Calculated properties

| formula | symmetry | functional | atomic volume [A^3/atom] |
|---|---|---|---|
| AuPd6Zr | P4/mmm | r2SCAN | 15.8 |